Simulation summary

| Formula | Symmetry | Case | Method | Remark | Electron effective mass m* [m0] | experimental value |
|---|---|---|---|---|---|---|
| Cs2NaLi2Br5 | P1 | - | TASK | - | 0.43 | - |
| Fr2PdH4 | I4/mmm | - | PBEsol | - | 0.55 | - |
| TiP2O6F2 | P-3m1 | - | r2SCAN+D3(BJ) | doubtful | 1.49 | - |
| Mg2CuAlTe4 | I-42m | - | HSE06 | - | 0.17 | - |
| HoBi2O4Cl | P4/mmm | - | PBEsol | doubtful: the gap is so narrow that the bands may be inverted | 0.26 | - |
| Hf4SnS9Se | P3m1 | under 4 GPa pressure | TASK | - | 0.54 | - |
| Pb2OSe | P4/nmm | - | LAK | doubtful | 0.26 | - |
| Rb3ReO4 | Imm2 | - | r2SCAN | - | 2.18 | - |
| K2AgBr7 | I4/mmm | - | WC | - | 0.23 | - |
| moganite (silicon(IV) oxide) | C2/c | uniaxially strained by -3% along [100] | r2SCAN | - | 0.49 | SiO2 (amorphous): electron mass = 0.5 m_e (film, tunnelling effective mass, thermally grown thin oxide, Fowler-Nordheim tunnelling) |
| Li2PdBr6 | R-3 | - | r2SCAN+D3(BJ) | - | 1.48 | - |
| Na2AsGeH | P21/m | - | r2SCAN+rVV10 | - | 0.41 | - |